Calculations on PtGa (P213) with GGA-PBE yield a volume of 15 Å³/atom.
With HSE, we obtain for a sheet of TaS₂ (with +4% equibiaxial strain applied in the sheet plane) a theoretical gap between filled and empty levels of 0.000 eV.
With LDA, we obtain for CoIr (C2/m) (remark: doubtful: it includes the strain energy of another functional's geometry) an energy of mixing from Co and Ir in the P63/mmc structure of -23.15 meV/atom.
With GGA-PBEsol, we obtain for Ag substituting for Pd in PdAu2In3 (Cmmm) (1 in 6) a density of states within about 0.4 eV of the Fermi level of 0.350 states/eV per atom.
With PET-OMAD-S (machine-learned potential), we obtain for the (001) orthorhombic PtSi surface (film thickness 11.9 Å) a surface energy of 1.7 J/m2.
With revTPSS, we obtain for neutral antisite silicon on the hafnium sublattice (site 1 of 2) in ordered HfGe₀.₅Si₀.₅O₄ (I-4) (pure-element reservoirs, 24-atom supercell) (remark: doubtful: it includes the strain energy of another functional's geometry) a formation energy of 5.3 eV.
Calculations on WRuN₂ (P3m1) with rVV10 yield a density of states within about 0.4 eV of the Fermi level of 0.533 states/eV per atom.
With GGA-PBEsol, we obtain for a lead atom occupying a germanium lattice site (site 1 of 3) in ordered Sn₀.₅Ge₀.₅ (P3m1) (1 in every 12 substituted) a density of states within about 0.4 eV of the Fermi level of 0.162 states/eV per atom.
Calculations on KNaZn2F6 (Fm-3m) with SCAN yield a volume of 13 Å³/atom.
Calculations on marcasite FeS₂ with GLLB-SC yield a theoretical smallest direct gap of 2.147 eV.
Calculations on the (010) ordered TaAs₀.₅P₀.₅ surface (Imm2) (film thickness 5.1 Å) with GGA-PBE yield a work function of 4.5 eV.
With GGA-PBEsol, we obtain for ordered Sn₁.₅Ge₂Si₀.₅C (Cm) (remark: doubtful: it includes the strain energy of another functional's geometry) an energy of mixing from Sn3Ge4Si3 and Sn3Ge4C3 in the Cm structure of 23.87 meV/atom.